Computed values

At the PET-OMat-S (machine-learned potential) level, a neutral La monovacancy (site 2 of 5) in La₁₂AgAl₃ (P4/mmm) (vs. pure elements, 32 atoms/cell) (remark: doubtful: the cell's symmetry or starting geometry may have kept it from a lower structure) shows a defect formation energy of 0.99 eV.